DFT (r2SCAN) gives the Mo vacancy on Al/Mo-terminated A15 Mo3Al(100) (ideal cut, lowest-energy termination) (remark: not checked against measurements; a lower path may exist; may include the magnetism of the slab's underside; uses lower magnetic states in which it wasn't relaxed; this ideal face wouldn't be stable in equilibrium) a Vineyard attempt frequency (along the faster of two perpendicular surface axes) of 84 THz and a magnitude of the saddle's imaginary frequency (along the faster of two perpendicular surface axes) of 2.7 THz.